DFT results

Crystal  System  Method  Remark  Quadrupole coupling eQVzz/h of ¹⁷O [MHz]  Net spin on the atom (in its Voronoi cell) [electrons]
baddeleyite-type HfO₂  calcium–vacancy complex (Ca_Hf–V_O), charge +1, spin 1/2, on the O site with 3 Hf at a mean 2.08 Å, about C1 symmetry, nucleus: O with 2 Hf at 1.98 to 2.06 Å and 1 Ca at 2.25 Å, 2.81 Å from the atom with the most spin  r²SCAN on HSE06 geometries  this charge is never the stable one  1.75  0.055